Calculated properties

Formula	System	Functional	Remark	Ru-O bond length in the transition state (breaking bond) [Å]	Forming C-O bond distance at the TS [Å]	Rigid-slab imaginary frequency at the first-order saddle point, given as a positive number [cm-1]	Bader charge on the adsorbate in the transition state (net) [e]	ZPE difference between transition state and initial state [eV]
reaction Ru(acac)* + O* → Ru* + CH3C(O)2CHC(CH3)O* on Ru(0001)	acac: acetylacetonate	rev-vdW-DF2	the saddle is only one stage's, and another may be higher; DFT didn't follow the whole path	2.01	1.97	295	-0.67	-0.05